At the PBEsol level, a neutral nitrogen vacancy (V_N) (site 2 of 6) in InScN2 [Pmm2] (24-atom cell, from the pure elements) shows an E_f of 3.01 eV.
At the MACE-MPA-0 (machine-learned potential) level, a neutral oxygen vacancy (V_O) in titanium dioxide [P6222] (27-atom cell, O-rich) shows an E_f of 5.58 eV.
At the PBEsol level, a neutral In interstitial in wurtzite InN [P63mc] (36-atom cell, In-rich) shows an E_f of 5.38 eV.
At the PBEsol level, the neutral yttrium self-interstitial (Y_i) in Y10Ge3Si3 [P-62m] (32-atom cell, from the pure elements) (remark: doubtful: it includes the strain energy of another functional's geometry) shows an E_f of 2.61 eV.
According to WC, neutral molybdenum on the tungsten site (Mo_W) in WMoO6 [P4mm] (32-atom cell, from the pure elements) (remark: doubtful: it includes the strain energy of another functional's geometry) has an E_f of 0.81 eV.
According to PBE, a neutral Al vacancy (site 1 of 2) in BaPbAl4Te8 [P422] (28-atom cell, from the pure elements) has an E_f of 3.49 eV.
According to PBE+D3(BJ), neutral interstitial hydrogen (H_i) in TiHfS2Se2 [P-3m1] (24-atom cell, from the pure elements) has an E_f of 0.20 eV.
According to SevenNet-l3i5+D3(BJ) (machine-learned potential), neutral interstitial oxygen (O_i) in ZrHfS4 [P-3m1] (under +1.5% of biaxial strain in the (0001) plane, 24-atom cell, from the pure elements) has an E_f of -0.88 eV.
At the MACE-MPA-0 (machine-learned potential) level, neutral indium on the arsenic site (In_As) in Ga2In2P3As [Pmm2] (32-atom cell, from the pure elements) shows an E_f of 1.65 eV.
According to PBE, neutral zirconium on the germanium site (Zr_Ge) in zirconium germanate [Cmmm] (24-atom cell, from the pure elements) (remark: doubtful: it includes the strain energy of another functional's geometry) has an E_f of -5.12 eV.
At the PBEsol level, a neutral cobalt vacancy (V_Co) in Ni2CoO3 [P-3m1] (24-atom cell, from the pure elements) shows an E_f of -1.03 eV.
According to RPBE+D3, neutral carbon on the germanium site (C_Ge) in a sheet of germanium carbide (32-atom cell, Ge-rich) has an E_f of -1.10 eV.
At the PET-OMat-S (machine-learned potential) level, a neutral iodine vacancy (V_I) (site 2 of 2) in thallium lead iodide [Cmcm] (30-atom cell, from the pure elements) shows an E_f of 1.83 eV.
At the PBE level, a neutral Cu-on-Te antisite in Cu2InGaTe4 [I-4] (32-atom cell, from the pure elements) shows an E_f of 2.44 eV.
According to r2SCAN, a neutral Ni-on-Si antisite (4-fold site) in CoNiSi4 [R-3m] (24-atom cell, from the pure elements) has an E_f of 1.07 eV.
At the AM05 level, neutral iridium on the aluminum site (Ir_Al) in B2 AlIr [Pm-3m] (32-atom cell, Al-rich) (remark: doubtful: it includes the strain energy of another functional's geometry) shows an E_f of 5.71 eV.
According to PBE+D3, a neutral antimony vacancy (V_Sb) (next to 4 Ga) in AlGa4InSb6 [R3] (24-atom cell, from the pure elements) (remark: doubtful: it includes the strain energy of another functional's geometry) has an E_f of 2.64 eV.
At the PBEsol level, the neutral cobalt self-interstitial (Co_i) in Ni3CoMoSi7 [R3m] (36-atom cell, from the pure elements) shows an E_f of -0.82 eV.
According to r2SCAN, a neutral Li-on-Sn antisite (site 1 of 2) in LiSbSn2O6 [R3] (30-atom cell, from the pure elements) (remark: doubtful: it includes the strain energy of another functional's geometry) has an E_f of -0.19 eV.
At the PBE level, neutral interstitial oxygen (O_i) in SnSi5Ge6 [Pm] (24-atom cell, from the pure elements) (remark: doubtful) shows an E_f of -2.19 eV.
According to PET-OMat-S (machine-learned potential), neutral molybdenum on the sulfur site (Mo_S) (next to 3 Mo) in MoTiS4 [P-6m2] (24-atom cell, from the pure elements) (remark: doubtful: it includes the strain energy of another functional's geometry) has an E_f of 3.23 eV.
At the r2SCAN level, a neutral F interstitial in Ga2Al3As5 [Cm] (30-atom cell, from the pure elements) (remark: doubtful) shows an E_f of -2.46 eV.
At the MACE-MPA-0+D3(BJ) (machine-learned potential) level, a neutral magnesium vacancy (V_Mg) in magnesium orthosilicate [Fd-3m] (56-atom cell, from the pure elements) shows an E_f of 6.84 eV.
At the PBEsol level, neutral interstitial nitrogen (N_i) in AlWZrC [P-6m2] (32-atom cell, from the pure elements) shows an E_f of -1.10 eV.